transition-state theory on ωB97M-V//r2SCAN+rVV10 predicts that the reaction N-H* + Hf(NMe2)4 → N-Hf(NMe2)3* + HNMe2 (Hf(NMe2)4 = tetrakis(dimethylamido)hafnium) on aminated monoclinic HfO2(001) surface with 3.8 NH2 and 3.8 OH groups per nm² (all in bridging sites) (1.06 nm² periodic slab, gas held at 10 Pa) (remark: r2SCAN+rVV10 missed its lab check on sticking probabilities; crowded by its periodic images; the slab has a lower form; with estimated vibrations) has a log10 of the net rate per site in s⁻¹, ignoring competing reactions (150 °C) of 4.1, a log10 of the net rate per site in s⁻¹, ignoring competing reactions (250 °C) of 3.6, a log10 of the net rate per site in s⁻¹, ignoring competing reactions (350 °C) of 2.2 and a log10 of the net rate per site in s⁻¹, ignoring competing reactions (450 °C) of 1.1. transition-state theory on r2SCAN+rVV10 gives the reaction C4H4N* + H2O → pyrrole + OH* at a full inhibitor layer of pyrrole (bound by pyrrole → C4H4N* + ½ H2; 4.7 per nm²) on W(110) (clean surface) (1.48 nm² periodic slab, gas held at 10 Pa) (remark: this method missed its lab check on layers' densities and losses; the loss may only thin the layer) a log10 of the net rate per site in s⁻¹, ignoring competing reactions (150 °C) of -1.7, a log10 of the net rate per site in s⁻¹, ignoring competing reactions (250 °C) of -1.3, a log10 of the net rate per site in s⁻¹, ignoring competing reactions (350 °C) of -1.1 and a log10 of the net rate per site in s⁻¹, ignoring competing reactions (450 °C) of -0.9. transition-state theory on rev-vdW-DF2//r2SCAN+rVV10 predicts that the reaction Ru(EtCp)2 → RuC14H17* + H* (Ru(EtCp)2 = bis(ethylcyclopentadienyl)ruthenium) at a full inhibitor layer of (dimethylamino)trimethylsilane (bound by SiMe3(NMe2) → SiC3H9* + C2H6N*; 0.7 per nm²) on a-SiO2 in the dried state (surface concentration of free OH: 1.4/nm²) with Si sites that are strained and exposed (1.45 nm² periodic slab, gas held at 10 Pa) (remark: not checked against measurements; an unconfirmed saddle; one patch of a glass that a learned potential made; the product can fall back, so it assumes a further step that takes 1 s; the slab has a lower form; with estimated vibrations) has a log10 of the net rate per site in s⁻¹, ignoring competing reactions (150 °C) of -17.0, a log10 of the net rate per site in s⁻¹, ignoring competing reactions (250 °C) of -16.8 and a log10 of the net rate per site in s⁻¹, ignoring competing reactions (350 °C) of -16.7. transition-state theory on rev-vdW-DF2//r2SCAN+rVV10 predicts that the reaction Mo(CO)6 → Mo(CO)5* + CO* at a full inhibitor layer of methanesulfonic acid (bound by MeSO3H → CH3SO3* + ½ H2; 5.6 per nm²) on pristine TiN(100) (1.78 nm² periodic slab, gas held at 10 Pa) (remark: not checked against measurements; from a constrained structure, not a true saddle; its electronic state is in doubt; the final products' energy is unknown; with estimated vibrations) has a log10 of the net rate per site in s⁻¹, ignoring competing reactions (150 °C) of -85.2, a log10 of the net rate per site in s⁻¹, ignoring competing reactions (250 °C) of -69.3 and a log10 of the net rate per site in s⁻¹, ignoring competing reactions (350 °C) of -58.4. transition-state theory on r2SCAN+rVV10 predicts that the reaction Ru(tmm)(CO)3 → Ru(tmm)(CO)2* + CO* (Ru(tmm)(CO)3 = tricarbonyl(trimethylenemethane)ruthenium) at a full inhibitor layer of butyltrihydroxysilane (bound by Si(nBu)(OH)3 → SiC4H11O3* + ½ H2; 5.4 per nm²), less one molecule per cell, on Cu(111) (clean surface) (1.48 nm² periodic slab, gas held at 10 Pa) (remark: not checked against measurements; a lower path may exist; a surface atom is drawn up, over an unknown barrier; from a constrained structure, not a true saddle; the final products' energy is unknown; the inhibitors move aside, over an unknown barrier; the reference layer relaxed to a lower form; with estimated vibrations) has a log10 of the net rate per site in s⁻¹, ignoring competing reactions (150 °C) of -47.0, a log10 of the net rate per site in s⁻¹, ignoring competing reactions (250 °C) of -38.3 and a log10 of the net rate per site in s⁻¹, ignoring competing reactions (350 °C) of -32.3. transition-state theory on rev-vdW-DF2//r2SCAN+rVV10 gives the reaction RuCpEt(CO)2 → Ru(C5H5)Et(CO)* + CO* (RuCpEt(CO)2 = dicarbonyl(cyclopentadienyl)(ethyl)ruthenium) at a full inhibitor layer of acetylacetone (enol) (bound by Hacac → C5H7O2* + ½ H2; 2.5 per nm²), less one molecule per cell, on Ru(0001) (clean surface) (1.57 nm² periodic slab, gas held at 10 Pa) (remark: not checked against measurements; from a constrained structure, not a true saddle; the product can fall back, so it assumes a further step that takes 1 s; the top may be a constrained point on the way into the layer; with estimated vibrations) a log10 of the net rate per site in s⁻¹, ignoring competing reactions (150 °C) of -3.1. transition-state theory on ωB97M-V//r2SCAN+rVV10 predicts that the reaction C10H23OSi* + H2 → C10H24OSi + H* at a full inhibitor layer of (dimethylamino)dimethyl(octyl)silane (bound by SiMe2(nOct)(NMe2) + H* → SiC10H23* + C2H7N; 2.7 per nm²) on amorphous Al2O3 with 7.2 OH per nm² (1.11 nm² cell, gas at 10 Pa) (remark: r2SCAN+rVV10 missed its lab check on layers' densities and losses; crowded by its periodic images; includes a surface proton's move; one patch of a glass that a learned potential made; the loss may only thin the layer; the slab has a lower form) has a log10 of the net rate per site in s⁻¹, ignoring competing reactions (150 °C) of -22.8, a log10 of the net rate per site in s⁻¹, ignoring competing reactions (250 °C) of -16.3, a log10 of the net rate per site in s⁻¹, ignoring competing reactions (350 °C) of -12.2 and a log10 of the net rate per site in s⁻¹, ignoring competing reactions (450 °C) of -9.9.